- gaseous Co(cyclo[C(CHCH3)CHCHCHCH])(EtCp): PBE0-D3(BJ)//ωB97X-D3(BJ) S–T gap (E_singlet − E_triplet) 39.9 kJ/mol
- gaseous Ni((CH3)3CNH)Cl: PW6B95-D3(BJ)//ωB97X-D3(BJ) (remark: the singlet is spin-contaminated, so the true gap may be twice this) S–T gap (E_singlet − E_triplet) 37.6 kJ/mol
- gaseous Mo(CH3CH(CH3)O)Br3: ωB97M-V//ωB97X-D3(BJ) (remark: the singlet is spin-contaminated, so the true gap may be twice this) S–T gap (E_singlet − E_triplet) 33.6 kJ/mol
- gaseous Mo(NH2O)(acac)2(OH), acac: acetylacetonate: ωB97M-V//ωB97X-D3(BJ) (remark: the singlet is spin-contaminated, so the true gap may be twice this) S–T gap (E_singlet − E_triplet) 19.3 kJ/mol
- gaseous Mo(CH3N(CH3)NH)I3: PW6B95-D3(BJ)//ωB97X-D3(BJ) (remark: the singlet is spin-contaminated, so the true gap may be twice this) S–T gap (E_singlet − E_triplet) 28.8 kJ/mol
- gaseous Mo(OH)4: PBE0-D3(BJ)//ωB97X-D3(BJ) (remark: the singlet is spin-contaminated, so the true gap may be twice this) S–T gap (E_singlet − E_triplet) 32.1 kJ/mol
- gaseous Ni(OOH)Cp: ωB97M-V//ωB97X-D3(BJ) (remark: the singlet is spin-contaminated, so the true gap may be twice this) S–T gap (E_singlet − E_triplet) 31.7 kJ/mol
- gaseous Mo(OOH)Br3: PBE0-D3(BJ)//ωB97X-D3(BJ) (remark: the singlet is spin-contaminated, so the true gap may be twice this) S–T gap (E_singlet − E_triplet) 33.6 kJ/mol